DFT results

Within LAK, Ca3AsSb in Pmm2 (under biaxial strain of +2% in the (001) plane, other dimensions fixed) is found to have an electron band mass of 0.79 mₑ.
Within DFT (PBEsol), strontium magnesium tungstate (Sr2MgWO6) in I4/m is found to have an electron band mass of 1.18 mₑ.
Within DFT (PBEsol), SnSi4Ge5 in I-4 (-0.5% uniaxial strain along [001]) (remark: doubtful) is found to have an electron band mass of 0.26 mₑ.
Within GLLB-SC, Al3B5N8 in Pmm2 is found to have an electron band mass of 0.53 mₑ.
LiSbWO6 in Imma was studied in DFT (PBEsol), where its electron band mass equals 1.03 mₑ.
GaAlAs2 in Cm (+1% biaxial strain in the (001) plane) was studied in DFT (r2SCAN), where its electron band mass equals 0.12 mₑ.
Cu4In3AlO8 in P2/m was studied in SCAN, where its electron band mass equals 0.51 mₑ.
SrPbTi2O6 in Pmm2 (at 16 GPa) was studied in mBJ, where its electron band mass equals 0.81 mₑ.
Within DFT (PBE), Al3P2As in P3m1 is found to have an electron band mass of 0.33 mₑ.
Ba2ZrTiO6 in Amm2 (+3% biaxial strain in the (001) plane) was studied in rev-vdW-DF2, where its electron band mass equals 1.69 mₑ.
rhodochrosite (manganese(II) carbonate) in R-3c (biaxially strained by -1% in the (10-10) plane) was studied in LDA+U, where its electron band mass equals 1.23 mₑ.
Within DFT (r2SCAN), Sn3PtS8 in R-3m is found to have an electron band mass of 0.49 mₑ.